## tetragonal YNi4P2(001) (P42/mnm), 7.1 Å thick layer
SevenNet-l3i5 (machine-learned potential) results
specific surface energy: 1.56 J/m²